Computed values

compound & space group & case & method & atoms-in-molecules (AIM) charge of one oxygen atom 3.9 Å from the defect's center [e] & atoms-in-molecules (AIM) charge of one hafnium atom 4.2 Å from the defect's center [e] & atoms-in-molecules (AIM) charge of one oxygen atom 4.2 Å from the defect's center [e] & atoms-in-molecules (AIM) charge of one hafnium atom 4.4 Å from the defect's center [e] \\
\hline
monoclinic HfO2 & P21/c & S on O's site next to a vacancy of O, charge -2, on the O site with 3 Hf at 2.04 to 2.14 Å & r2SCAN & -1.31 & 2.55 & -1.31 & 2.63 \\